## hawleyite (CdS)
r2SCAN results
density: 4.72 g/cm³
energy above competing phases: -414 meV/atom
cohesive energy: 2.82 eV/atom
measured: density 4.82 g/cm³ (cubic); CdS (P63mc): cohesive energy 128 kcal/mol

## La2Ni2Ge [Immm]
r2SCAN results
density: 7.70 g/cm³
energy above competing phases: 55 meV/atom
cohesive energy: 4.74 eV/atom
states at Fermi level: 0.35 per eV per atom

## AgCuHgSnTe4 [I-4]
r2SCAN results
density: 6.48 g/cm³
energy above competing phases: -2 meV/atom
cohesive energy: 2.63 eV/atom

## Fe2Ni8Ge [C2/m]
r2SCAN results
density: 8.98 g/cm³
energy above competing phases: 60 meV/atom
cohesive energy: 4.69 eV/atom
states at Fermi level: 0.70 per eV per atom

## LiDy4S5 [I4/m]
r²SCAN+rVV10 results
density: 6.70 g/cm³
energy above competing phases: 5 meV/atom
states at Fermi level: 0.27 per eV per atom

## Ba5Sn3 [I4/mcm]
r2SCAN results
density: 4.90 g/cm³
energy above competing phases: 16 meV/atom
cohesive energy: 3.27 eV/atom
states at Fermi level: 0.21 per eV per atom

## FeCd3Zn4Sn8Sb16 [I-4]
r²SCAN+rVV10 results
density: 5.72 g/cm³
energy above competing phases: 36 meV/atom
cohesive energy: 2.78 eV/atom

## CaPbTe2 [Fd-3m]
r²SCAN+rVV10 results
density: 6.25 g/cm³
cohesive energy: 3.76 eV/atom